Calculated properties

We ran PET-OMAD-S (machine-learned potential) on monoclinic In<sub>2</sub>Ga<sub>2</sub>P<sub>2</sub>SbAs (space group No. 3) (remark: without LO-TO splitting) and found that its top zone-centre optical mode is 312 cm⁻¹.